DFT results

compound & space group & method & remark & maximum spin magnetic moment on a single atom [μ_B] \\
\hline
tetragonal NbCrBa$_{2}$SO$_{5}$ & I4mm, #107 & PBEsol & not the ground state & 2.448 \\
rhombohedral SnZrFeLiO$_{6}$ & R3, #146 & r²SCAN0 & not the ground state & 4.310 \\